Computed values

crystal	symmetry	case	functional	remark	result
RuAl(1 0 0)	Pm-3m	outer planes as cut: Ru/Al/Ru/Al at depths of 0.0/1.5/3.0/4.5 Å	rev-vdW-DF2	not checked against measurements	work function φ 4.60 eV
C	Fd-3m	interstitial N, in its lowest form at each charge	HSE06	-	Ω_rel at q = 0 9.7 Å^3; minimum dE_f/dε over defect orientations for biaxial tensile strain in the (001) plane, charge state 0 -694 meV/%; (dE_f/dε_∥)_max over orientations, (001) biaxial strain, tension positive, q = 0 -112 meV/%; strain derivative of the defect formation energy for uniaxial stress along [110] (tensile strain positive), charge state 0, minimum over defect orientations -344 meV/%; dE_f/dε for uniaxial stress ∥ [110] (ε > 0 in tension, q = 0, max. over orientations) -45 meV/%
4H-SiC	P63mc	interstitial C next to interstitial H, in its lowest form at each charge	DD-r2SCAN	not checked against measurements	Ω_rel at q = 0 14.5 Å^3; rate of change of formation energy with (001) in-plane biaxial tensile strain at charge 0 -416 meV/%; strain derivative of the defect formation energy for uniaxial stress along [100] (tensile strain positive), charge state 0, minimum over defect orientations -223 meV/%; dE_f/dε for uniaxial stress ∥ [100] (ε > 0 in tension, q = 0, max. over orientations) -52 meV/%
α-quartz SiO2(0001) with 9.7 geminal silanols per nm²	-	recoil ejection of H from the surface, kick along the outward normal to the H atom, which has 1 H-O bond to the surface and is outermost, 1.44 nm² cell at 0 K	PBEsol on r2SCAN geometries	not checked against measurements	energy required to fully detach neutral H without re-optimisation of any atomic positions 5.95 eV
hydrogen-terminated silicon (111) with one hydrogen atom on every surface atom	-	band of the umbrella of CH3 bonded to Si (3 modes per cell) at the reacting site after the step Si-H* + SiMe3(NMe2) → Si-SiMe3* + HNMe2, 1.2 nm² cell	PBEsol	not checked against measurements; the product may have lower forms	I_IR per cell (E ⊥ surface) 3.4 km/mol
amorphous InGaZnO4 (cooled at 270 K/ps)	-	Ga atom (neighbours O at 1.80, 1.81, 1.87 and 1.88 Å; nearest metal Zn at 2.91 Å; 2.34 Å from the defect) at interstitial H (charge +1; as a hydroxyl; nearest metals Ga at 2.3 Å, Ga at 2.7 Å, Zn at 2.7 Å, In at 2.8 Å and Zn at 3.0 Å)	r²SCAN	not checked against measurements; a learned potential made the glass; without the cell's charged background, about 0.2 eV higher per unit of positive charge; with the core hole its sign may differ	Ga 1s XPS binding energy shift (initial-state approximation) referenced to the mean of all Ga sites in the defect-free film 0.40 eV; ΔE_B(Ga 1s, initial state) with respect to the same site in the defect-free cell 0.52 eV
N-covered Ge(100) at 12.5 N atoms/nm², starting from the clean p(2×2) buckled-dimer surface	-	reaction NH3(g) → N(surface) + 3/2 H2(g), 1.28 nm² cell	HSE06//r2SCAN+rVV10	r2SCAN+rVV10 missed its lab check on metals; a rebuilt layer, which a real surface needn't reach	avg. reaction energy, zero to current coverage 1.36 eV
CaF2-type CoSi2	-	copper replacing cobalt	RPBE	not checked against measurements	elastic dipole P, with P_ij = P δ_ij (positive for expansion of the host) 3.9 eV
CH3C(N)NC(CH2)O(a) → CH3C(N)NC(CH)O(a) + H(a) on the Cu(111) facet	-	-	RPBE//rev-vdW-DF2	-	E_TS − E_IS, with the adsorbed reactant as initial state 1.37 eV
ZrCl adsorbed on Si-terminated ZrSi2(021) (axes c < a < b)	-	-	r2SCAN+rVV10//rev-vdW-DF2	the same calculation in rev-vdW-DF2 missed its lab check	formation energy relative to Zr(s), HCl(g) and H2(g) -2.97 eV
fully strained (unrelaxed in-plane) epitaxial Nb layer on W(100)	-	-	r2SCAN+rVV10	-	lattice mismatch strain with respect to the film's own bcc (100) (positive for a film in tension) -4.0 %
a-In–Ga–Zn–O with cation ratio In:Ga:Zn = 4:2:3	-	In atom (bonded to 4 O; to 5 O without the defect; 2.89 Å from the defect) at an O vacancy (charge 0; the missing O was bonded to 1 In, 1 Ga and 2 Zn; nearest metals Ga at 1.7 Å, Zn at 1.9 Å, Zn at 2.0 Å, In at 2.9 Å and Ga at 3.2 Å)	HSE06 on r2SCAN geometries	such values missed their lab check, which had only other elements; a learned potential made the glass	indium-115 quadrupolar coupling C_Q 400 MHz